First-principles data

Within r²SCAN+rVV10, initially bare wurtzite-structure ZnO(10-10) in which each of 1.5 O per nm² has been replaced by 2 Br (1.34 nm² cell) (remark: from a provisional projection) is found to have an ICOHP(Br-Zn), mean for added Br bonded to 2 Zn of -1.66 eV and an avg. Br-Zn bond order from ICOBI, added Br on 2 Zn of 0.30.